Simulation summary

* SiO2 (space group C2/c), Cu substituting for Si (site 1 of 2), 1 in 12: r²SCAN+D3(BJ) net spin moment of the cell 3 μB, largest spin moment on one atom 1.140 μB
* ordered Cd0.75Zn0.25S0.75Se0.25 (space group #38), Au_Cd (next to 2 S and 2 Se), 1 out of 12: PBEsol net spin moment of the cell 0.974 μB, largest spin moment on one atom 0.156 μB
* β-Al9Mn3Si, Ag_Mn, 1 out of 6: r2SCAN (remark: doubtful: the moment doesn't fit the electron count, so bands are partly filled on this k-mesh) net spin moment of the cell 8.664 μB, largest spin moment on one atom 2.126 μB
* strontium orthostannate (space group #138), Bi_Sn, 1 out of 4: TM (remark: doubtful) net spin moment of the cell 0.375 μB, largest spin moment on one atom 0.074 μB
* GeSi5 (space group #146), V_Si× (site 5 of 6), 48 atoms per supercell: r²SCAN0 net spin moment of the cell 0.000 μB, largest spin moment on one atom 0.000 μB
* VNbO5 (space group #62), Hf_V, 1 out of 4: r2SCAN (remark: doubtful) net spin moment of the cell 1 μB
* Ga7AlP4As4 (space group R3m), Cd substituting for Ga (site 2 of 7), 14.3% Cd: LDA (remark: doubtful: the k-mesh, or the interpolation on it, may be too coarse) net spin moment of the cell 0.000 μB, largest spin moment on one atom 0.000 μB
* copper(I) dicyanamide (space group #63), Ru_Cu, 1 out of 6: rev-vdW-DF2 net spin moment of the cell 3 μB, largest spin moment on one atom 2.171 μB
* ZnHg2S3 (space group #5), Cu_Hg, 1 out of 8: PBEsol (remark: doubtful: the moment doesn't fit the electron count, so bands are partly filled on this k-mesh) net spin moment of the cell 0.656 μB, largest spin moment on one atom 0.192 μB
* NiPd7 (space group #225), Pt_Ni, 1 out of 4: r2SCAN (remark: doubtful) net spin moment of the cell 13.9 μB
* W2La2O9 (space group #2), Rh_W (6-fold site), 1 out of 4: r²SCAN+rVV10 net spin moment of the cell 3 μB, largest spin moment on one atom 1.039 μB
* K3NiO2 (space group P41212), neutral Ni interstitial, 24-atom cell: r²SCAN+rVV10 net spin moment of the cell 4 μB, largest spin moment on one atom 0.841 μB
* B20 RuGe (space group #198), Co_Ru, 1 out of 16: PBEsol net spin moment of the cell 1 μB, largest spin moment on one atom 0.815 μB
* Al2GaCr (space group #139), Ti_Cr, 1 out of 8: SOGGA11 (remark: doubtful) net spin moment of the cell 1.363 μB
* Zn4SSe3 (space group P-43m), neutral Zn vacancy, 32-atom cell: LDA (remark: doubtful: the moment doesn't fit the electron count, so bands are partly filled on this k-mesh) net spin moment of the cell 0.865 μB, largest spin moment on one atom 0.161 μB
* CdCrO6I (space group #149), Cr_i×, 27 atoms per supercell: AM05 (remark: not the ground state) net spin moment of the cell 9 μB, largest spin moment on one atom 2.113 μB